With r2SCAN+rVV10, we obtain for C8H21Cl2NOPdS2 [P-1, No. 2] an a-axis hole mass m_h,a of 3.1 m₀ and a hole effective mass perpendicular to the ac plane of 29 m₀.
With r2SCAN+rVV10, we obtain for PaHTe2 [R3m, No. 160] an in-plane (ab) hole effective mass of 2.1 m₀ and a hole mass parallel to the c-axis of 0.47 m₀.